Calculated properties

r2SCAN meta-GGA gives Rb6ClBr5 [C2/m, no. 12] a lattice parameter a of 11.61 Å, a b-axis length of 8.197 Å, a unit-cell parameter c of 9.154 Å, a calculated density of 3.811 g/cm3, a mean nearest-neighbour distance of 3.520 Å and a lattice angle β of the conventional cell of 108.5 deg.